Calculated properties

With HISS, we obtain for an O vacancy near the interface of a SiO$_2$ layer on the polar faces of GaN (amorphous SiO$_2$ on GaN(0001) (Ga face), interface no. 1, 3.6 Å from the interface into the SiO$_2$, site with 2 Si nearest neighbours) (remark: one site in one model; a nearby site is lower; a lower state of another sort isn't counted; not converged with the cell's size; the same calculation in HSE06 missed its lab check) a +2/0 CTL relative to the GaN VBM of 2.97 eV. Calculations on oxygen vacancy (V_O) in the vicinity of the Al$_2$O$_3$/GaN(0001) interface (amorphous Al$_2$O$_3$ on GaN(000$\bar{1}$) (N face), interface no. 2, 1.1 Å from the interface into the Al$_2$O$_3$, site with 3 Al nearest neighbours) with r²SCAN (remark: one site in one model; the glass itself may hold the carrier; the defect moves or rebonds away from this site; the same calculation in HSE06 missed its lab check) yield a +1/0 CTL relative to the GaN VBM of 0.77 eV. With HSE, we obtain for a Ga dangling bond back-bonded to three N atoms near the interface of Si$_3$N$_4$ on the polar faces of GaN (0.6 Å into the GaN from its (0001) gallium-face interface with Si$_3$N$_4$ (interface 1)) (remark: one site in one model; a metastable level; the defect moves or rebonds away from this site; this method failed its lab check on Si and SiC) a 0/-1 CTL relative to the GaN VBM of 2.22 eV. With HISS, we obtain for a vacant N site close to the coherent, pseudomorphic Al$_{0.25}$Ga$_{0.75}$N/GaN(0001) interface (6.0 Å from interface 1 into the Al$_{0.25}$Ga$_{0.75}$N facing the Ga-polar (0001) face of GaN, bonded to 1 Al plus 3 Ga) (remark: one site in one model; the same calculation in HSE06 missed its lab check) a +3/+1 CTL relative to the GaN VBM of 1.06 eV, a +1/0 CTL relative to the GaN VBM of 3.77 eV and a 0/-1 CTL relative to the GaN VBM of 3.94 eV.